| crystal | symmetry | system | method | result |
|---|---|---|---|---|
| TiTaRuCo | P4mm, tetragonal | under biaxial strain of +1% in the (110) plane | DFT (PBE) | a-axis lattice constant 3.081 Å; c-axis lattice parameter 6.239 Å; density ρ 10.90 g/cm^3; average nearest-neighbor distance 2.638 Å; minimum first-shell coordination distance d<sub>min</sub> of Ta 2.667 Å; longest center-to-vertex distance in the Ta coordination polyhedron 3.202 Å |
| WTi<sub>2</sub>VSi<sub>4</sub> | Pmm2, orthorhombic | under biaxial strain of -1.5% in the (001) plane | DFT (PBE) | a-axis lattice constant 3.077 Å; lattice constant b 7.771 Å; c-axis lattice parameter 4.788 Å; density ρ 6.423 g/cm^3; average nearest-neighbor distance 2.548 Å; minimum first-shell coordination distance d<sub>min</sub> of Si 2.506 Å |